First-principles data

When the N_i–O_i center in diamond cubic elemental silicon (charge -1, Cs symmetry, local vibrational mode: the highest of 5, an asymmetric Si-O-Si stretch) is calculated with HSE06 at r2SCAN's lattice, the harmonic wavenumber for a supercell of 64 lattice sites with single-k-point sampling is 1027 1/cm.
When the reaction O-H* + SiH2Cl2 → O-SiH2Cl* + HCl (first ligand exchange) on hydroxylated α-Al2O3(0001), with 15.3 bridging OH per nm² (1.37 nm² cell) is calculated with transition-state theory on HSE06-D3(BJ)//r2SCAN+rVV10 (remark: r2SCAN+rVV10 missed its lab check on barriers; the products lie above the transition state), the log10(rate/s⁻¹) per free site from the gas at 1 Torr, 300 °C is 4.4, the log10(rate/s⁻¹) per free site from the gas at 1 Torr, 400 °C is 3.8, the base-10 logarithm of the rate constant (s⁻¹) at 100 °C, with the adsorbed state as the initial state is 9.3, the base-10 logarithm of the rate constant (s⁻¹) at 200 °C, with the adsorbed state as the initial state is 9.9, the base-10 logarithm of the rate constant (s⁻¹) at 300 °C, with the adsorbed state as the initial state is 10.3 and the base-10 logarithm of the rate constant (s⁻¹) at 400 °C, with the adsorbed state as the initial state is 10.5.
When the boron–cesium neutral-atom pair in isolation (lowest electronic state found, unrestricted calculation) is calculated with scalar-relativistic ωB97M-V (remark: the basis may hold a barely bound electron too tightly; unlike r2SCAN's), the 2M_S at R = 0.15 Å is 2.
When glide on (0001) with slip vector 1/3[1-100] in indium mononitride in P63mc (glide-set plane, n-type with a carrier density of 10×10²⁰ cm^-3) is calculated with LDA on r2SCAN geometries (remark: not checked against measurements), the unstable SFE with out-of-plane relaxation only is 1473 mJ/m² and the γ-surface energy at the full slip vector, atoms relaxed only perpendicular to the slip plane is 55.8 mJ/m².
When Ga_Hf in ordered Hf0.5Zr0.5O2 in Pc (net magnetization 2 μB (q = +1), 1 μB (q = 0), metastable geometry for q = +1) is calculated with HSE06 (remark: the same atoms are lower as another defect; such energies were too low in their lab check), the vertical optical emission energy, conduction band to defect, charge +1 before capture is 3.90 eV.
We ran PBE0-D3(BJ) on r2SCAN+rVV10 geometries on the reaction Si-CH3 + H2S → Si-SH + CH4 of one molecule with one Si-CH3 bond in amorphous hydrogenated silicon carbonitride (a-SiCN:H) containing 39 at.% hydrogen (Si36N22C28H54 model) (at a typical Si–C linkage of 1.86 Å, target Si bonded to 2 N and 2 C, leaving C to 3 H and 1 Si, with Si–C–X angles of 110°, 111° and 112°) (remark: the same calculation in r2SCAN+rVV10 missed its lab check on reaction energies; the glass is a bond-switching model) and found that its energy of reaction (referenced to the free gas and pristine glass, with the byproduct desorbed to the gas phase, negative when favorable) is -0.88 eV.
When the gas-phase dissociation Sb(NH2) → Sb + NH2 is calculated with CCSD(T)//ωB97X-D3(BJ) (remark: not checked against measurements; a ground state's spin is unsure), the bond dissociation energy (BDE) at 0 K is 2.25 eV.
We ran HISS on Mn on Ga's site next to a vacancy of Ga in wurtzite GaN in P63mc (net spin 1 μB at charge +2 and 2 μB at charge +1) (remark: the spin is unsure; may be a broken-symmetry spin state; such values missed their lab check) and found that its vertical optical emission energy, conduction band to defect, charge +2 before capture is 2.27 eV, its vertical photoionization energy for electron emission from charge state +1 is 3.77 eV, its photon energy of vertical emission on hole capture at charge +1, if radiative is 0.29 eV and its vertical hole photoionization energy of the defect in charge state +2 is 1.78 eV.
We ran optB88-vdW//rev-vdW-DF2 on SiF adlayer on the Si-terminated CoSi2 (111) facet (periodic surface cell of 1.12 square nanometres) (remark: not checked against measurements; the surface itself rearranges; at best metastable in rev-vdW-DF2) and found that its average formation energy ΔE_form per adsorbed species at 13.5 adsorbates/nm², with gaseous HF, SiH4 and H2 as references is -1.07 eV.
When the H_i–O_i center in zinc-blende Si0.5Ge0.5 (an ordered alloy, charge -1, Cs symmetry, local vibrational mode: the 5th highest of 8, mainly a stretch of Ge-O) is calculated with r2SCAN, the harmonic ¹⁶O → ¹⁸O isotope shift for the defect O atom is -19.9 1/cm.
We ran transition-state theory on optB88-vdW//r2SCAN+rVV10 on the reaction iPrOH → OiPr* + H* (by O-H scission; iPrOH = isopropanol) on bare W(110) (1.13 nm² cell, gas at 10 Pa) (remark: r2SCAN+rVV10 missed its lab check on sticking probabilities) and found that its base-10 logarithm of the per-site net rate in s⁻¹ at 150 °C, assuming no competing reactions is 4.5, its base-10 logarithm of the per-site net rate in s⁻¹ at 250 °C, assuming no competing reactions is 4.5, its base-10 logarithm of the per-site net rate in s⁻¹ at 350 °C, assuming no competing reactions is 4.4 and its base-10 logarithm of the per-site net rate in s⁻¹ at 450 °C, assuming no competing reactions is 4.4.
When the reaction Al(N(CH3)2)(iPr-amd)* → Al(N(CH3)2)* + iPr-amd* on Al-terminated θ-CuAl2(001) (iPr-amd: N,N'-diisopropylacetamidinate) is calculated with harmonic transition-state theory on r2SCAN+rVV10//rev-vdW-DF2 (remark: the same calculation in rev-vdW-DF2 missed its lab check on barriers; the surface itself rearranges; only an estimate, as no saddle converged), the log₁₀ of the forward rate constant kf (s⁻¹) at 200 °C is -3.1, the log₁₀ of the forward rate constant kf (s⁻¹) at 300 °C is -0.5, the log₁₀ of the forward rate constant kf (s⁻¹) at 400 °C is 1.3 and the log10 of the reverse rate constant in s⁻¹ at 300 °C, per site at unit coverages is 2.3.